Calculated properties

With r²SCAN, we obtain for Al at the fcc Rh Σ5 (210)[001] symmetric tilt GB (substituting for Rh 1.8 Å from the boundary plane, one solute atom per 0.81 nm²) (remark: this method missed its lab check) a solute binding energy relative to a substitutional site in bulk Rh, negative if bound of 0.04 eV.